Formula & Symmetry & Method & Remark & Energy of mixing from AgAlS2 and AgAlSe2 in the I-42d structure [meV/atom] \\
\hline
AgAlSeS & I2$_1$2$_1$2$_1$, no. 24 & hybrid DFT (HSE06) & doubtful: the cell and its end members may not have kept one structure & 5.632 \\